DFT results

Q: What does rev-vdW-DF2 give for an ordered monolayer of the thiol C11H22S (R-SH → RS* + H*, R = undec-10-enyl, H* on a surface anion) on clean (001) surface of monoclinic WO3 (coverage 3.69 molecules nm⁻², 2 per surface cell) (remark: this kind of calculation missed its lab check; such tilts were far too large; protons moved, so the layer isn't quite the equation's product)?
A: The average tail tilt angle from the surface normal is 48.5 degrees.

Task: estimate the rev-vdW-DF2 result for an ordered monolayer of the phosphonic acid C4H11O3P (R-PO(OH)2 → RPO3H* + ½ H2, R = butyl) on bare Au(111) (3.92 molecules per nm², 2 per cell) (remark: this kind of calculation missed its lab check; such tilts were far too large; without the herringbone reconstruction).
Answer: average tail tilt angle from the surface normal 54 degrees